{"compound": "clean Si(001)-2×1", "system": "reaction Al(CH3)3(g) → Al(CH3)2* + CH3* (dissociative adsorption; the two halves go to neighbouring atoms of two dimers in one row) at whichever two nearby dimer atoms give the lowest path (bare Si and bare Si), 2.36 nm² cell", "method": "r2SCAN+rVV10", "zero-point vibrational energy (ZPVE) correction to the adsorption energy prior to reaction [eV]": 0.01}